Cu₂HfSe₃ (copper hafnium selenide) [P2₁/m] / r2SCAN (remark: doubtful) / conduction-band effective mass 0.86 mₑ
LaCu₂BiO₂S₂ [P4mm] / HSE06 / conduction-band effective mass 0.27 mₑ
KTaF6 [Fm-3m] / r2SCAN (remark: doubtful) / conduction-band effective mass 7.93 mₑ
BaInO6I [P312] / PBEsol / conduction-band effective mass 0.52 mₑ